Calculated properties

alpha-Tl2TeO3 (space group Pban) was studied in r2SCAN+rVV10, where its electron m* (∥ a) equals 0.50 mₑ, its effective electron mass in the b direction equals 0.61 mₑ and its electron mass parallel to the c-axis equals 1.0 mₑ.
Ba4TbSbO8 (space group Cmmm) was studied in r²SCAN, where its electron m* (∥ a) equals 0.50 mₑ, its electron mass parallel to the c-axis equals 0.50 mₑ and its effective electron mass in the b direction equals 0.80 mₑ.
SrLaAuTeSe2 (space group Cmcm) was studied in r2SCAN+rVV10, where its electron m* (∥ a) equals 0.52 mₑ, its effective electron mass in the b direction equals 1.1 mₑ and its electron mass parallel to the c-axis equals 1.3 mₑ.
Within r²SCAN, Ra2PbF6 (space group Immm) is found to have an electron m* (∥ a) of 0.63 mₑ, an effective electron mass in the b direction of 0.76 mₑ and an electron mass parallel to the c-axis of 7.0 mₑ.
NaGaHfBr6 (space group P-31c) was studied in r2SCAN+rVV10, where its electron effective mass in the ab plane equals 1.1 mₑ and its electron mass parallel to the c-axis equals 0.88 mₑ.
Within r²SCAN, BaHAsO4·H2O (space group Pbca) is found to have an effective electron mass in the b direction of 0.50 mₑ, an electron mass parallel to the c-axis of 0.51 mₑ and an electron m* (∥ a) of 0.51 mₑ.
SrPbSe2 (space group P4/mmm) was studied in r2SCAN+rVV10, where its electron effective mass in the ab plane equals 0.13 mₑ and its electron mass parallel to the c-axis equals 0.71 mₑ.
Within r2SCAN+rVV10, AgGaCl5 (space group C2/c) is found to have an electron mass parallel to the c-axis of 0.87 mₑ.
K3YIr2O9 (space group P63/mmc) was studied in r²SCAN, where its electron effective mass in the ab plane equals 2.1 mₑ and its electron mass parallel to the c-axis equals 2.4 mₑ.
C8H12N6O7 (space group P21) was studied in r2SCAN+rVV10, where its effective electron mass in the b direction equals 4.7 mₑ.
Rb3CuO2 (space group P21/c) was studied in r²SCAN, where its electron eff. mass (13° off the (100) normal) equals 0.66 mₑ, its effective electron mass in the b direction equals 0.72 mₑ and its effective mass of electrons at an angle of 13° to the crystallographic c axis equals 0.97 mₑ.
Within r²SCAN, Ca3B2N4 (space group C2/m) is found to have an effective mass of electrons at an angle of 7° to the crystallographic c axis of 0.70 mₑ, an effective electron mass in the b direction of 1.2 mₑ and an electron eff. mass (7° off the (100) normal) of 1.8 mₑ.
Within r²SCAN, alpha-lithium gallium oxide (space group R-3m) is found to have an electron effective mass in the ab plane of 0.38 mₑ and an electron mass parallel to the c-axis of 0.58 mₑ.
Within r2SCAN+rVV10, Cs2FeMoS4 (space group Fddd) is found to have an effective electron mass in the b direction of 1.4 mₑ, an electron m* (∥ a) of 1.6 mₑ and an electron mass parallel to the c-axis of 17 mₑ.
CdHf(BO3)2 (space group R-3) was studied in r²SCAN, where its electron effective mass in the ab plane equals 0.58 mₑ and its electron mass parallel to the c-axis equals 0.65 mₑ.
Within r2SCAN+rVV10, C18H18AuN6NaO2S6 (space group P-1) is found to have an effective electron mass in the b direction of 3.7 mₑ.